Task: estimate the WC result for the (101) surface of SrRu2Ge2 in I4/mmm (7.9 Å film).
Answer: work function 4.28 eV

Task: estimate the HSE result for a (11-20) slab of Al4RhIr2Ti in R-3m (8.5 Å film) (remark: not the ground state).
Answer: work function 4.66 eV

Task: estimate the HSE result for a (100)-oriented film of CuPd2Ca2 (about 7 Å thick (on the ordered crystal's own axes)).
Answer: work function 3.28 eV

Q: What does DFT-LDA give for a (110) slab of AlCr in Imma (3.7 Å film)?
A: The work function is 4.24 eV.

Q: What does r²SCAN give for a (010) slab of Hf5YN6 in C2/m (9.6 Å film)?
A: The work function is 3.35 eV.

Q: What does HSE give for a (10-10)-oriented film of Au6Sr2Ba (about 7 Å thick ({11-20} on the underlying hexagonal axes), with Cu for the outermost Au)?
A: The work function is 3.05 eV.

Q: What does TM give for a (10-10) slab of SnZrHf in P-62m (6.7 Å film)?
A: The work function is 3.97 eV.

Task: estimate the HSEsol result for a (001)-oriented film of SnLa (about 13 Å thick, with Sr for the outermost La).
Answer: work function 3.21 eV